Calculated properties

monoclinic Cd2HgZnTe4 (No. 6) by rSCAN (remark: doubtful: it includes the strain energy of another functional's geometry) -> energy of mixing from Cd3ZnTe4 and Hg3ZnTe4 in the Amm2 structure 0.519 meV/atom